Crystal & Case & Functional & Remark & Frozen-geometry removal energy E_rem of neutral SiCl₃ [eV] \\
\hline
Cl-modified Si(100) (8.5 Cl atoms/nm² added to the clean p(2×2) buckled-dimer surface) & recoil ejection of SiCl3 from the surface, kick along the outward normal to the group SiCl3 as a whole, which has 1 Si-Si bond to the surface and whose Si lies 1.35 Å below the highest atom, 1.18 nm² cell at 0 K & r2SCAN & this method missed its lab check on differences between elements' cohesive energies & 2.62 \\